Simulation summary

Formula & Space group & System & Method & ΔH$_f$ [eV per atom] \\
\hline
hexagonal Be$_2$Pt$_3$La & No. 191 & - & PBEsol & -1.0 \\
rhombohedral Ra$_3$P$_2$O$_8$ & No. 166 & - & r²SCAN & -3.1 \\
orthorhombic InSbO$_2$ & No. 74 & - & HSE06+D3 & -1.1 \\
tetragonal Fr$_6$Te$_2$BrCl & No. 99 & - & r2SCAN+rVV10 & -1.5 \\
CuMnF4 & C2/m & - & r²SCAN & -2.4 \\
orthorhombic Be$_2$PtZr & No. 63 & ISPIN = 1 & r²SCAN & -0.6 \\
hexagonal Be$_8$Zr$_9$Si$_4$Te$_3$ & No. 189 & - & r²SCAN & -0.8 \\
cubic ScCeS$_2$ & No. 227 & - & PBE & -2.0 \\